Simulation summary

Formula	Space group	System	Method	Volume [Å³ per atom]
HgPb₂Sn	Cm, no. 8	at a pressure of 1.5 GPa	r2SCAN	28
ordered Mg₀.₂₅Zn₀.₇₅S	P3m1, no. 156	-	PBE	21